DFT results

Formula & Symmetry & Functional & Result & measured \\
\hline
InBi$_{3}$S$_{6}$ & R3m & r2SCAN and r2SCAN+rVV10 & refractive indices for light polarised (across c) 3.456; refractive indices for light polarised (along c) 2.735 & - \\
GaInZnTe$_{4}$ & I-4 & r2SCAN and r2SCAN+rVV10 & refractive indices for light polarised (across c) 3.017; refractive indices for light polarised (along c) 2.975 & - \\
BaBF$_{5}$ & Pmn2$_{1}$ & r2SCAN & refractive indices for light polarised (along a) 1.468; refractive indices for light polarised (along b) 1.454; refractive indices for light polarised (along c) 1.470 & - \\
AlMnSi & I4mm & r2SCAN & refractive indices for light polarised (across c) 4.341; refractive indices for light polarised (along c) 4.407 & - \\
KSb$_{4}$F$_{13}$ & I-4 & r2SCAN & refractive indices for light polarised (across c) 1.605; refractive indices for light polarised (along c) 1.611 & - \\
Sc2VO4(AsO4) & I-4m2 & r2SCAN & refractive indices for light polarised (across c) 1.997; refractive indices for light polarised (along c) 2.179 & - \\
ZnAgPS$_{4}$ & Pna2$_{1}$ & r2SCAN & refractive indices for light polarised (along a) 2.369; refractive indices for light polarised (along b) 2.433; refractive indices for light polarised (along c) 2.427 & - \\
C$_{8}$H$_{4}$O$_{4}$Sn & C2 & r2SCAN & refractive indices for light polarised (along b) 1.744; refractive indices for light polarised (at θ = 17° from z and φ = 180° from x) 1.763; refractive indices for light polarised (at θ = 73° from z and φ = 0° from x) 1.980 & - \\
itsiite (CaBa$_{2}$Si$_{4}$B$_{2}$O$_{14}$) & - & r2SCAN & refractive indices for light polarised (across c) 1.637; refractive indices for light polarised (along c) 1.630 & - \\
smirnite (Bi$_{2}$O$_{5}$Te) & - & r2SCAN & refractive indices for light polarised (along a) 2.240; refractive indices for light polarised (along b) 2.266; refractive indices for light polarised (along c) 2.305 & refractive index 2.35 (smirnite, at 589 nm, least principal value), refractive index 2.46 (smirnite, at 589 nm, greatest principal value) \\
SnAu$_{2}$BaSe$_{3}$S & P1 & r2SCAN and r2SCAN+rVV10 & refractive indices for light polarised (at θ = 51° from z and φ = 137° from x) 2.468; refractive indices for light polarised (at θ = 82° from z and φ = −126° from x) 2.653; refractive indices for light polarised (at θ = 40° from z and φ = −27° from x) 2.875 & - \\
LaCa$_{2}$SbO$_{6}$ & Pc & r2SCAN & refractive indices for light polarised (at θ = 11° from z and φ = 180° from x) 1.934; refractive indices for light polarised (along b) 1.956; refractive indices for light polarised (at θ = 79° from z and φ = 0° from x) 1.962 & - \\
gallium vanadate (GaVO$_{4}$) & Pnc2 & r2SCAN & refractive indices for light polarised (along a) 2.524; refractive indices for light polarised (along b) 2.620; refractive indices for light polarised (along c) 2.335 & - \\
indium sulfide (In$_{2}$S$_{3}$) & I4$_{1}$md & r2SCAN & refractive indices for light polarised (across c) 2.118; refractive indices for light polarised (along c) 2.085 & In2S3 (γ, P-3m1): refractive index 2.84 (300 K, Sb-doped) \\
Be2Ge2As3P & C2 & r2SCAN & refractive indices for light polarised (at θ = 27° from z and φ = 0° from x) 3.246; refractive indices for light polarised (along b) 3.281; refractive indices for light polarised (at θ = 63° from z and φ = 180° from x) 3.307 & - \\
NbSeO$_{5}$ & P1 & r2SCAN and r2SCAN+rVV10 & refractive indices for light polarised (at θ = 79° from z and φ = −77° from x) 1.871; refractive indices for light polarised (at θ = 65° from z and φ = −172° from x) 2.027; refractive indices for light polarised (at θ = 27° from z and φ = 35° from x) 2.220 & - \\
KHg2(SO3)Cl3 & Cmc21 & r2SCAN & refractive indices for light polarised (along a) 1.763; refractive indices for light polarised (along b) 1.866; refractive indices for light polarised (along c) 1.803 & - \\
BeCdO$_{2}$ & Pna2$_{1}$ & r2SCAN & refractive indices for light polarised (along a) 2.000; refractive indices for light polarised (along b) 2.053; refractive indices for light polarised (along c) 2.058 & - \\
PZT 75/25 (Pb$_{4}$Zr$_{3}$TiO$_{12}$) & Cm & r2SCAN & refractive indices for light polarised (at θ = 48° from z and φ = 180° from x) 2.309; refractive indices for light polarised (along b) 2.394; refractive indices for light polarised (at θ = 42° from z and φ = 0° from x) 2.399 & - \\
ZnCdTe$_{2}$ & Cm & r2SCAN and r2SCAN+rVV10 & refractive indices for light polarised (along b) 2.770; refractive indices for light polarised (at θ = 81° from z and φ = 0° from x) 2.772; refractive indices for light polarised (along c) 2.788 & - \\
TbCsSiS$_{4}$ & P2$_{1}$2$_{1}$2$_{1}$ & r2SCAN & refractive indices for light polarised (along a) 2.162; refractive indices for light polarised (along b) 2.121; refractive indices for light polarised (along c) 1.953 & - \\
In$_{2}$Y$_{2}$SeS$_{3}$ & P3m1 & r2SCAN and r2SCAN+rVV10 & refractive indices for light polarised (across c) 2.766; refractive indices for light polarised (along c) 2.911 & - \\
Ba$_{2}$SiSe$_{5}$ & Cm & r2SCAN and r2SCAN+rVV10 & refractive indices for light polarised (at θ = 69° from z and φ = 180° from x) 2.313; refractive indices for light polarised (along b) 2.380; refractive indices for light polarised (at θ = 21° from z and φ = 0° from x) 2.420 & - \\
BaSrMgAsP & Cmc21 & r2SCAN and r2SCAN+rVV10 & refractive indices for light polarised (along a) 2.752; refractive indices for light polarised (along b) 2.733; refractive indices for light polarised (along c) 2.731 & - \\